Simulation summary

Calculations on the CaZnF4(101)/CuInS2(101) heterojunction with r2SCAN+rVV10 with HSE06 band edges yield a valence band offset (film relative to the substrate) of -4.15 eV and a conduction band offset (film relative to the substrate) of 2.49 eV.